First-principles data

hybrid DFT (HSE06) predicts that an O atom (bonded to 3 Hf at 2.02 to 2.07 Å; 3.2 Å from the defect's centre; 3.6 Å into the amorphous HfO2 from the interface) at a Si dangling bond (backed by two Si and one O) with added NH2 (charge 0; 0.4 Å into the amorphous HfO2 from the interface) in a stack of HfO$_{2}$ on (001) silicon (remark: one small model of the interface) has a ground-state IAO charge of O of -0.73 e.
hybrid DFT (HSE06) gives an O atom (bonded to 1 Si at 1.63 Å, 1 Zr at 2.15 Å and 1 Hf at 2.24 Å; 2.8 Å from the defect's centre; at the interface) at an O vacancy (charge -2; 0.4 Å into the orthorhombic Hf0.5Zr0.5O2 from the interface) in a stack of orthorhombic Hf0.5Zr0.5O2(100) on amorphous SiO2 (remark: one small model of the interface; the alloy is an ordered stand-in) a ground-state IAO charge of O of -0.86 e.